Calculations on Cd at the Ti position (CdTi) in tetragonal strontium titanate (charge -2, atom: Ti with 6 O at 1.80 to 2.01 Å, 3.9 Å from the defect) with r2SCAN ΔSCF (remark: such values missed their lab check, which had only other elements) yield a Ti 2p binding energy shift with respect to the pristine bulk of -0.23 eV, a Ti 2p BE shift due to initial-state effects, relative to the perfect lattice of -0.33 eV and a core-hole screening component of the titanium 2p XPS chemical shift vs. the defect-free crystal of 0.10 eV.
Calculations on Ti at the In position next to an In vacancy defect (TiIn–VIn) in bixbyite indium oxide (charge -2, on the In site with 6 O at 2.18 Å and the In site with 6 O at 2.13 to 2.23 Å, atom: Ti with 6 O at 1.82 to 2.23 Å, part of the defect) with PBEsol ΔSCF on r2SCAN geometries (remark: such values missed their lab check, which had only other elements) yield a Ti 2p core-level shift with respect to Ti_In in the +1 charge state of -1.24 eV.
Calculations on F at the O position next to Ti at the Hf position (FO–TiHf) in monoclinic hafnium oxide (charge +1, on the O site with 3 Hf at 2.04 to 2.14 Å, atom: Ti with 6 O at 1.89 to 2.27 Å and 1 F at 2.14 Å, part of the defect) with HSE06 ΔSCF on r2SCAN geometries (remark: such values missed their lab check, which had only other elements) yield a Ti 2p core-level shift with respect to Ti_Hf in the 0 charge state of 0.39 eV.
Calculations on a Ti atom (bonded to 1 O at 2.15 Å, 1 C at 2.15 Å, 1 B at 2.23 Å and 2 Al at 2.78 to 2.88 Å; bonded to the added B; in the electrode's outer plane) at interstitial B (0.6 Å outside the electrode's outer plane) in a stack of monoclinic HfO2(001) between Ti3AlC(001) electrodes with LAK ΔSCF on r2SCAN geometries (remark: atoms' shifts narrowly missed their lab check; one small model of the interface; the stack's own moments are left out) yield a ΔEB(Ti 2p) relative to the same atom in the defect-free system of -0.01 eV.
With r2SCAN ΔSCF, we obtain for a Ti atom (bonded to 6 N at 2.08 to 2.22 Å; bonded to the added N; in the electrode's outer plane) at interstitial N (2.2 Å into the amorphous HfO2 from the electrode's outer plane) in a stack of amorphous HfO2 between TiN(001) electrodes (remark: atoms' shifts narrowly missed their lab check; one small model of the interface; the stack has a lower, rebuilt form; includes a wider rearrangement of the stack) a ΔEB(Ti 2p) relative to the same atom in the defect-free system of 0.25 eV.
Calculations on Pt on Ti's site in rutile TiO2 (space group P42/mnm) (charge -2, atom: Ti with 6 O at 1.89 to 2.00 Å, 3.6 Å from the defect) with HSE06 ΔSCF on r2SCAN geometries (remark: such values missed their lab check, which had only other elements; the ground state's spin is unsure; less sure, as charge may have moved towards the hole) yield a Ti 2p binding energy shift with respect to the pristine bulk of -2.85 eV.
With PBEsol ΔSCF on r2SCAN geometries, we obtain for a Ti atom (bonded to 2 O at 1.97 to 2.16 Å, 2 N at 1.99 to 2.05 Å and 1 F at 2.22 Å; bonded to the added F; in the electrode's outer plane that the polarization points towards) at F on O's site (1.1 Å outside the electrode's outer plane that the polarization points towards) in a stack of orthorhombic Hf0.5Zr0.5O2 sandwiched between two TiN(111) electrodes (remark: atoms' shifts narrowly missed their lab check; one small model of the interface; includes a wider rearrangement of the stack; atoms move off their sites; the stack's own moments are left out) a ΔEB(Ti 2p) relative to the same atom in the defect-free system of -0.39 eV, a Ti 2p core-level shift in the initial-state approximation, with respect to the same atom in the absence of the defect of -0.42 eV and a final-state component of the Ti 2p CLS vs. the same atom in the defect-free cell of 0.03 eV.